Calculations on I4/mmm TiGa3(001) on P-4m2 CdZnTe2(100) [zincblende (110)] with r2SCAN+rVV10 with HSE06 band edges (remark: this method failed a lab check: a barrier's change between two metals on one substrate) yield an E_c − E_F at the interface of 0.489 eV and an E_F − E_v at the interface of 1.04 eV. Calculations on a cubic Mo3Ge(100) contact to tetragonal MgF2(110) with r2SCAN+rVV10 with HSE06 band edges (remark: this method failed a lab check: a barrier's change between two metals on one substrate) yield an E_c − E_F at the interface of 2.32 eV and an E_F − E_v at the interface of 7.31 eV. Calculations on Fm-3m Ag(111) on F-43m LuNiSb(110) with r2SCAN+rVV10 with HSE06 band edges (remark: this method failed a lab check: a barrier's change between two metals on one substrate) yield an E_c − E_F at the interface of 0.310 eV and an E_F − E_v at the interface of 0.0337 eV. Calculations on a film of Sn(100) on SnO2-terminated BaSnO3(001) (cubic perovskite type) with r2SCAN+rVV10 with HSE06 band edges yield an E_c − E_F at the interface of -0.217 eV.